PET-OMat-S (machine-learned potential) run on AlB3As2P2 (Fmm2) finished: incompressibility = 118 GPa
SevenNet-l3i5 (machine-learned potential) run on Cs5AuO2S (P4/mmm) finished: incompressibility = 20 GPa
BEEF-vdW run on Cd4S2SeTe (P3m1) finished: incompressibility = 42 GPa
HSE run on CdSnSe (P3m1) finished: incompressibility = 41 GPa
PET-OMAD-S (machine-learned potential) run on Pb2Ge7Si (Imm2) finished: incompressibility = 53 GPa
GGA-PBEsol run on HgMgZnS3 (Cm) finished: incompressibility = 63 GPa
HSE run on Al5N3O3 (Pmm2) finished: incompressibility = 135 GPa
GGA-PBEsol run on Ta4TiCN4 (P3m1) finished: incompressibility = 327 GPa
PET-OMAD-S (machine-learned potential) run on Pb3ZnTe4 (C2/m) finished: incompressibility = 44 GPa
rev-vdW-DF2 run on TaWCSe2 (P3m1) finished: incompressibility = 68 GPa
SevenNet-0 (machine-learned potential) run on Sc3Ni6Zn2In (Immm) finished: incompressibility = 120 GPa
PET-OMat-S (machine-learned potential) run on GaIn6P2As5 (R3m) finished: incompressibility = 52 GPa
BEEF-vdW run on Ni2AuAg (Fm-3m) finished: incompressibility = 128 GPa
GGA-PBEsol run on Cs4TlCl5 (I4) finished: incompressibility = 15 GPa
BEEF-vdW run on WMo2Cr (F-43m) finished: incompressibility = 262 GPa
GGA-PBEsol run on CaAuC2 (Amm2) finished: incompressibility = 94 GPa
PET-MAD-S 1.6 (machine-learned potential) run on WMoRu6 (P-6m2) finished: incompressibility = 256 GPa
SevenNet-l3i5 (machine-learned potential) run on Sc2Sn (P63/mmc) finished: incompressibility = 64 GPa
PET-OMAD-S (machine-learned potential) run on Mg2SeTe (P3m1) finished: incompressibility = 39 GPa
SevenNet-l3i5+D3(BJ) (machine-learned potential) run on Cd2Ge2P3As (C2) finished: incompressibility = 67 GPa
SevenNet-l3i5 (machine-learned potential) run on VNb3CN3 (P3m1) finished: incompressibility = 327 GPa
rVV10 run on ZnIn2Se4 (R3m) finished: incompressibility = 40 GPa
GGA-PBEsol run on B2NP (P3m1) finished: incompressibility = 224 GPa
GGA-PBEsol run on CsPbGaCl6 (P312) finished: incompressibility = 14 GPa